{"formula": "WSb₂O₈", "sg": "Cmcm", "case": "(110) face", "xc": "HSE06, as a correction to r2SCAN+rVV10", "ionisation potential at the HSE06 level [eV]": 8.59, "hybrid-functional (HSE06) electron affinity at the most stable facet [eV]": 6.21}